First-principles data

When AlB7N8 (Pmm2) is calculated with PET-MAD-S 1.6+D3(BJ) (machine-learned potential), the enthalpy of formation is -1.24 eV/atom.